DFT results

At the DFT (PBEsol) level, SrAgAl2Si (010) (Imm2, No. 44) (t_film = 4.4 Å) shows a work function of 3.57 eV.
According to r2SCAN+rVV10+SOC, Sc2SbS (10-10) (R-3m, No. 166) (t_film = 9.9 Å) has a work function of 3.96 eV.
According to DFT (r2SCAN), the (100) surface of CuInGa3 (P21/m) (11.9 Å film) has a work function of 4.35 eV.
According to hybrid DFT (HSE06), SrCu3Ge2 (100) (C2/m, No. 12) (t_film = 7.1 Å) has a work function of 3.73 eV.
At the mBEEF level, a neutral Mn vacancy in a sheet of MnS2 (36-atom cell) shows a work function of 6.33 eV.
According to DFT (PBEsol), TiTaNbRh (110) (P4mm, No. 99) (t_film = 6.7 Å) has a work function of 4.38 eV.
At the r2SCAN+SOC level, TaW2MoP4 (11-20) (P-6m2, No. 187) (t_film = 6.5 Å) shows a work function of 4.53 eV.
According to hybrid DFT (HSE06), Ta2W3 (0001) (R-3m, No. 166) (t_film = 13.9 Å) has a work function of 3.87 eV.